Calculated properties

| Formula | Symmetry | Method | Result |
|---|---|---|---|
| LuZrCN | P4/mmm | r²SCAN | theoretical density 9.20 g cm⁻³; energy above the convex hull of competing phases 54 meV per atom; cohesion energy 7.06 eV/atom; electronic DOS g(E_F) 0.07 per eV per atom |
| K2Ag2GeS4 | Fddd | HSE06 | theoretical smallest direct band-gap energy E_g,dir 2.80 eV; theoretical band-gap energy (incl. SOC) 2.79 eV |
| Li2Mg2Si4O11 | P-1, #2 | r²SCAN | atomic volume 10.7 Å³/atom |
| Lu3InO | Pm-3m | r²SCAN | theoretical density 10.92 g cm⁻³; energy above the convex hull of competing phases 92 meV per atom; cohesion energy 5.09 eV/atom; electronic DOS g(E_F) 0.64 per eV per atom |